r2SCAN run on Zr2Ru5InSi2 (space group No. 127) finished: mean Bader charge (Zr) = 1.74 e, mean Bader charge (Ru) = -1.07 e, mean Bader charge (In) = 0.41 e, mean Bader charge (Si) = 0.73 e
r2SCAN run on Hf4TaFe5 (space group P4/mmm) finished: mean Bader charge (Hf) = 1.27 e, mean Bader charge (Ta) = 0.82 e, mean Bader charge (Fe) = -1.18 e
HSE06 run on Sr4AlIrO8 (space group No. 14) finished: sizes of the largest moments within atomic spheres (Ir) = 0.88 μB, sizes of the largest moments within atomic spheres (O) = 0.21 μB
r2SCAN run on Cs2KRuOF5 (space group No. 107) finished: mean Bader basin volume (Cs) = 33.8 Å³, mean Bader basin volume (K) = 17.9 Å³, mean Bader basin volume (Ru) = 11.0 Å³, mean Bader basin volume (O) = 16.1 Å³, mean Bader basin volume (F) = 15.0 Å³
r2SCAN+rVV10 run on K2Hg3Ge2Se8 (space group No. 41) finished: electron mass (along a) = 0.25 m_e, electron mass (along b) = 0.25 m_e, electron mass (along c) = 0.55 m_e
r2SCAN run on LaAu9Bi2 (space group No. 166) finished: mean Bader charge (La) = 1.79 e, mean Bader charge (Au) = -0.30 e, mean Bader charge (Bi) = 0.47 e
r2SCAN run on MgZrZn2 (space group No. 123) finished: interband ε2 (0.5 eV) = 50, interband ε2 (0.75 eV) = 51, interband ε2 (1 eV) = 50, interband ε2 (1.25 eV) = 19, interband ε2 (1.5 eV) = 13, interband ε2 (2 eV) = 16
r2SCAN+rVV10 run on CsHgPaCl6 (space group No. 163) finished: mean Bader charge (Cs) = 0.91 e, mean Bader charge (Hg) = 0.05 e, mean Bader charge (Pa) = 2.65 e, mean Bader charge (Cl) = -0.60 e
HSE06 run on Ho2CrS4 (space group No. 29) (remark: 4f levels left out) finished: calculated least direct gap = 1.22 eV
r2SCAN run on Ca3Mg3Zn (space group No. 11) finished: plasma frequency = 3.27 eV, rms Fermi velocity = 4.66 ×10⁵ m/s, resistivity times mean free path = 22.9 ×10⁻¹⁶ Ω m², lowest plasma frequency = 2.48 eV, highest plasma frequency = 4.31 eV, resistivity times mean free path along best axis = 14.0 ×10⁻¹⁶ Ω m²
r2SCAN run on FePt (space group C2/m) finished: resistivity times mean free path along worst axis = 14.4 ×10⁻¹⁶ Ω m², spin polarisation of current = 52 %
r2SCAN run on TaOsSb (space group No. 216) finished: nearest neighbours (Os–Sb) = 2.68 Å, nearest neighbours (Ta–Os) = 2.68 Å